Compound & Symmetry & System & experiment & Functional & Result \\
\hline
ordered MgSb0.5As1.5 & #36 & - & - & DFT-LDA & strong-absorption edge at α = 10 × 10⁴ cm⁻¹ 1.183 eV; reflectance at 589 nm 32.42 %; real refractive index (589 nm) 3.223; Im(ñ) at 589 nm 1.115; real refractive index (193 nm) 1.304; Im(ñ) at 193 nm 2.331 \\
Ga4C3 & C2/m & - & - & r2SCAN meta-GGA & strong-absorption edge at α = 10 × 10⁴ cm⁻¹ 2.633 eV; reflectance at 589 nm 31.89 %; real refractive index (589 nm) 3.590; Im(ñ) at 193 nm 2.224 \\
BaSbO3 & #12 & - & - & r2SCAN meta-GGA & strong-absorption edge at α = 10 × 10⁴ cm⁻¹ 2.001 eV; reflectance at 589 nm 36.59 %; real refractive index (589 nm) 3.724; Im(ñ) at 589 nm 1.085; real refractive index (193 nm) 2.238; Im(ñ) at 193 nm 0.777 \\
B4AsP3 & #215 & - & - & GGA-PBEsol & strong-absorption edge at α = 10 × 10⁴ cm⁻¹ 3.421 eV; reflectance at 589 nm 29.30 %; real refractive index (589 nm) 3.360; Im(ñ) at 589 nm 0.023; real refractive index (193 nm) 2.458; Im(ñ) at 193 nm 3.832 \\
Ag4B4TeSSe6 & P1 & - & - & TASK & strong-absorption edge at α = 10 × 10⁴ cm⁻¹ 3.094 eV; reflectance at 589 nm 23.96 %; real refractive index (589 nm) 2.918; Im(ñ) at 589 nm 0.000; real refractive index (193 nm) 2.184; Im(ñ) at 193 nm 1.814 \\
Li4ZnN2 & C2/m & - & - & TASK & strong-absorption edge at α = 10 × 10⁴ cm⁻¹ 3.153 eV; reflectance at 589 nm 15.52 %; real refractive index (589 nm) 2.300; Im(ñ) at 589 nm 0.000; real refractive index (193 nm) 1.948; Im(ñ) at 193 nm 1.089 \\
Ba2N6BrCl & Pm & - & - & GGA-PBEsol & strong-absorption edge at α = 10 × 10⁴ cm⁻¹ 4.412 eV; reflectance at 589 nm 13.12 %; real refractive index (589 nm) 2.136; Im(ñ) at 589 nm 0.000; real refractive index (193 nm) 1.873; Im(ñ) at 193 nm 0.650 \\
ordered Ge1.5Si1.5N4 & #174 & Hf_Ge center, on 1 of 6 sublattice sites & - & GGA-PBEsol & strong-absorption edge at α = 10 × 10⁴ cm⁻¹ 4.422 eV; reflectance at 589 nm 15.87 %; real refractive index (589 nm) 2.324; Im(ñ) at 589 nm 0.000; real refractive index (193 nm) 2.720; Im(ñ) at 193 nm 0.913 \\
TiHfMgO5 & #36 & - & - & r2SCAN meta-GGA & strong-absorption edge at α = 10 × 10⁴ cm⁻¹ 4.165 eV; reflectance at 589 nm 12.93 %; real refractive index (589 nm) 2.123; Im(ñ) at 589 nm 0.000; real refractive index (193 nm) 2.550 \\
BeMg3Ge4P8 & #5 & - & - & GW (G₀W₀@r2SCAN) & strong-absorption edge at α = 10 × 10⁴ cm⁻¹ 2.947 eV; reflectance at 589 nm 27.34 %; real refractive index (589 nm) 3.192; Im(ñ) at 589 nm 0.003; real refractive index (193 nm) 2.153; Im(ñ) at 193 nm 2.641 \\
Al3Ga3N5P & P1 & - & - & TASK & strong-absorption edge at α = 10 × 10⁴ cm⁻¹ 4.791 eV; reflectance at 589 nm 15.55 %; real refractive index (589 nm) 2.303; Im(ñ) at 589 nm 0.000; real refractive index (193 nm) 2.857; Im(ñ) at 193 nm 1.038 \\
ordered SrIn0.5Ga1.5S4 & #16 & - & - & DD-r2SCANH & strong-absorption edge at α = 10 × 10⁴ cm⁻¹ 5.067 eV; reflectance at 589 nm 14.33 %; real refractive index (589 nm) 2.218; Im(ñ) at 589 nm 0.000; real refractive index (193 nm) 2.850; Im(ñ) at 193 nm 1.139 \\
ordered Hf0.25Zr0.75O2 & #6 & - & - & rMS-RPBEl & strong-absorption edge at α = 10 × 10⁴ cm⁻¹ 4.917 eV; reflectance at 589 nm 18.14 %; real refractive index (589 nm) 2.484; Im(ñ) at 589 nm 0.000; real refractive index (193 nm) 3.284; Im(ñ) at 193 nm 1.148 \\
SnSr2S3 & #15 & - & - & B3PW91 & strong-absorption edge at α = 10 × 10⁴ cm⁻¹ 3.125 eV; reflectance at 589 nm 21.43 %; real refractive index (589 nm) 2.724; Im(ñ) at 589 nm 0.000; real refractive index (193 nm) 1.670; Im(ñ) at 193 nm 1.755 \\
montroydite (HgO) & Pnma & - & refractive index 2.37 (yellow) & HSE06+D3(BJ) & strong-absorption edge at α = 10 × 10⁴ cm⁻¹ 3.564 eV; reflectance at 589 nm 17.52 %; real refractive index (589 nm) 2.440; Im(ñ) at 589 nm 0.000; real refractive index (193 nm) 2.178; Im(ñ) at 193 nm 1.341 \\
ordered GeMgSe1.5Te0.5 & #8 & - & - & r2SCAN meta-GGA & strong-absorption edge at α = 10 × 10⁴ cm⁻¹ 1.759 eV; reflectance at 589 nm 49.92 %; real refractive index (589 nm) 5.031; Im(ñ) at 589 nm 1.952; real refractive index (193 nm) 1.598; Im(ñ) at 193 nm 1.969 \\